compound; symmetry; case; functional; substitution energy [eV]
Mg3Nb6O11 (magnesium niobium oxide); P-3m1; point defect Ca_Mg (4-fold site), 1 in 6; GGA-PBEsol; -0.44